Computed values

Formula	System	Theory	Remark	Energy barrier for diffusion within the (1 0 0) plane [eV]
monoclinic hafnia	Li hopping between interstitial positions, singly positive	RPA+ on r2SCAN's orbitals	this method missed its lab check	1.29